DFT results

r2SCAN meta-GGA predicts that a neutral N vacancy in a sheet of AlN (32-atom cell) has an ionization potential (IP) of 3.00 eV.
DFT-LDA predicts that the point defect V_P (q = 0) (next to 4 Al) in ordered Ga0.25Al0.75P0.75As0.25 in R3m, #160 (vs. pure elements, 32 atoms/cell) (remark: doubtful) has a ΔEf of 3.98 eV.
DFT (PBEsol) gives the (11-20) surface of NiCu3 in R-3m (6.2 Å film) a calculated VBM–CBM gap of 0.00 eV. In the lab, bulk Cu0.75Ni0.25 (alloy, Fm-3m) shows a band gap of 0 eV (metallic, no gap).
DFT (PBEsol) predicts that the (100) face of CoPtGeSi in Pmn2_1, #31 (slab thickness = 5.2 Å) has an average nearest-neighbour interatomic distance of 2.303 Å, a vertical distance between the film's topmost and bottommost nuclei of 3.539 Å and a shortest interatomic distance of 2.230 Å.
DFT (PBEsol) predicts that the point defect N_O (next to 1 Si and 2 Sn) in ordered Sn0.75Si0.25O2 in Cmmm, #65 (on 1 of 16 sublattice sites) has a total spin moment ms of the cell of 1 μ_B and a maximum atom-resolved spin moment of 0.597 μ_B.
GFN1-xTB (tight binding) predicts that ordered Mg0.5Zn0.5Ga2O4 in F-43m, #216 has a cell volume per atom of 11.3 Å³/atom.
DFT (PBE) gives the (001) surface of scheelite-type PbWO4 in I41/a (9.2 Å film) an electron affinity of 4.01 eV.
DFT (PBEsol) gives ordered InGaMg0.5Cd0.5O4 in Cm, #8 a cell volume per atom of 12.3 Å³/atom.